DFT results

crystal & symmetry & theory & remark & magnetic moment [μB per atom] \\
\hline
Ba3CaHg2 & P4/mmm & r²SCAN & - & 0.00 \\
KCuMn2O6 & C2/m & r2SCAN+U & the magnetic order is undecided & 0.40 \\
Ba2Ni5O10Br2 & P-1 & r2SCAN+rVV10 & the magnetic order is undecided & 0.00 \\
tetragonal bismuth oxybromide & P4/nmm & optB86b-vdW & - & 0.00 \\
GaVF6 & R-3 & r2SCAN+rVV10 & the magnetic order is undecided & 0.25 \\
ScPtCd2 & Cmcm & r²SCAN & - & 0.00 \\
CsRbS & P4/nmm & r2SCAN+rVV10 & - & 0.00 \\
strontium metaantimonate & P6_3/mcm & r²SCAN & - & 0.00 \\
cobalt antimony sulfide & P2_13 & r²SCAN & - & 0.00 \\
Rb3AgSe & Pnma & r²SCAN & - & 0.00 \\
Ba2CrTcO6 & Fm-3m & r2SCAN+U & - & 0.10 \\
Fe8Co7Cu & Pm-3m & r²SCAN & - & 2.29 \\